First-principles data

crystal	symmetry	theory	net magnetic moment [μB/atom]
AlTi3S6	P-1	DFT (r2SCAN)	0.00
TiSrCsBr6	P1	r2SCAN+U+rVV10	0.11
LaNiO4	P-1	r2SCAN+U	0.00
AlSc6Si2	Immm	DFT (r2SCAN)	0.00
CrMn2Te4	Imma	r2SCAN+rVV10	1.71
Fe8Ge	I4/mmm	DFT (r2SCAN)	2.36
FeFrI3	C2/c	r2SCAN+U+rVV10	0.00
Zn3ZrY2	P-3m1	DFT (r2SCAN)	0.00
Cs3Na2AgF9	P-3m1	DFT (r2SCAN)	0.07
PuCsBr5	P-1	r2SCAN+rVV10	0.57
Ni15Fe4Sb	P4/mmm	DFT (r2SCAN)	0.00
PuTl2O4	C2/m	r2SCAN+U	0.00
MnCa2NaBr8	P2/m	r2SCAN+U+rVV10	0.00
Nb4Co2N	Fd-3m	DFT (r2SCAN)	0.43
Mn2Na4O5	Fddd	r2SCAN+U	0.00
PuNa2RbF6	R3	r2SCAN+U	0.50
Cr(HSeO3)(SeO3)·2H2O	Pc	r2SCAN+U+rVV10	0.19
CsCoRuF6	P-1	r2SCAN+U	0.22
alpha-Sr2CuB2O6	-	DFT (r2SCAN)	0.09
Ta2CrO5N	P1	r2SCAN+U	0.00
NiRhIr6	P4/mmm	DFT (r2SCAN)	0.00
Ba6P2SBr2	C2/m	r2SCAN+rVV10	0.08
ZnV2O4	Cm	r2SCAN+U	0.00
KNaRhF6	P312	DFT (r2SCAN)	0.00